Computed values

| formula | system | method | remark | result |
|---|---|---|---|---|
| amorphous Al3O3N | reaction Al-O + HBr → Al-Br + H-O of one molecule with one Al-O bond, mean over 3 typical bonds | r²SCAN on r²SCAN+rVV10 geometries | the same calculation in r2SCAN+rVV10 missed its lab check on reaction energies; a learned potential made the glass; the search is unsure in glasses with a metal; many such bonds gave no path; at some sites the attacked bond doesn't fully break; at some sites it includes a lasting rearrangement of the glass | E(product) − E(empty glass) − E(free molecule) 3.81 eV |
| gaseous Fe(cod) | name: (1,5-cyclooctadiene)iron | ωB97X-D3(BJ) | - | Hirshfeld charge on Fe 0.24 e; summed Hirshfeld atomic charges of the 1,5-cyclooctadiene ligand -0.24 e; Hirshfeld ρs(Fe) 2.55; Hirshfeld spin population on the 1,5-cyclooctadiene ligand -0.55 |